crystal & case & method & remark & net energy change on reversing the polarization from down to up [J/m²] \\
\hline
a shorted capacitor of polar (Pca21) Hf0.5Zr0.5O2 (111) between Pt(111) electrodes & 6 cation planes thick, ordered alloy, fcc Pt strained to fit the film, abrupt single-domain model, polarization counted from cubic fluorite, with 1/2 O added for each outermost cation at its top interface & PBEsol with a finer k-mesh on r²SCAN+rVV10 geometries & not checked against measurements; an electrode reconstructed & -0.51 \\